Simulation summary

clean Ru(0001) vs. amorphous HfO2 with 6.7 OH/nm², initial uptake of tetrakis(tert-butoxo)hafnium after the inhibitor butylphosphonic acid (100 Pa; a layer with a one-molecule gap in each cell wherever it stays), precursor partial pressure 10 Pa | transition-state theory on rev-vdW-DF2//r2SCAN+rVV10 (no better than guessing on published processes) (remark: this method missed its lab check on sticking probabilities; first steps on ideal surfaces, not a film's selectivity; one patch of a glass that a learned potential made; this approach missed its lab check on selectivity; uptake on HfO2 is rough; uptake on Ru(0001) may be too low) | log10(R_Ru(0001)/R_HfO2) for uptake at 150 °C: -42.6 | log10(R_Ru(0001)/R_HfO2) for uptake at 250 °C: -34.6